Task: estimate the SevenNet-0 (machine-learned potential) result for trigonal Y₃As₂Bi in P-3m1, #164.
Answer: formation energy -1.3 eV/atom